| Crystal | Space group | Case | Theory | Result |
|---|---|---|---|---|
| NaScSn2O6 | R3 | - | SevenNet-l3i5+D3(BJ) (machine-learned potential) | lowest zone-center optical phonon frequency (negative if imaginary) 150.8 cm⁻¹ |
| Ga6InAs7 | No. 146 | - | DFT (r2SCAN) | effective mass of electrons 0.04 m_0 |
| Fe3Sn4 | C2/m | at 3 GPa | DFT (PBEsol) | mean atomic volume 17.4 Å3/atom |
| AlKSe2O8 | No. 164 | at 8 GPa | DFT (r2SCAN) | computed lowest direct bandgap 4.081 eV |